Calculated properties

1. a-La2Si2O7, reaction La-O + HBr → La-Br + H-O of one molecule with one La-O bond, at one 2.46 Å bond picked as typical, with the attacked La bonded to 6 O, and the leaving O to 1 Si and 2 La at angles of 120° and 132° to the bond, before the molecule comes: r2SCAN+rVV10 (remark: a learned potential made the glass) net atomic charge on the attacked La (Bader) 2.26 e, Bader charge on the leaving O atom -1.54 e
2. a-La2Hf2O7, reaction La-O + NH3 → La-NH2 + H-O of one molecule with one La-O bond, at a typical 2.55 Å La–O bond (attacked La with CN = 8 to O, leaving O bound to 1 Hf + 3 La, angles 101°, 111° and 115° to the bond), at the saddle point: r2SCAN+rVV10 (remark: a learned potential made the glass; other bonds change too; the attacked bond doesn't fully break; a higher saddle may lie on the way) net atomic charge on the attacked La (Bader) 2.16 e, Bader charge on the leaving O atom -1.34 e, Bader effective charge of the N atom originating from the molecule -1.50 e, transferred-H Bader charge 0.51 e